compound  space group  case  theory  remark  spectral width of the emission at room temperature (h⁺ capture, initial q = 0) [eV]
monoclinic WO3  P21/c  S on O's site, site 4e at 0.22 0.04 0.51  r2SCAN with HSE06 band edges  further charges may be stable  0.65